DFT results

Ba3Hf2VO9 (space group C2/m) by r²SCAN+U → averaged Ba self-IFC 115 N/m, averaged Hf self-IFC 358 N/m, averaged V self-IFC 303 N/m, averaged O self-IFC 166 N/m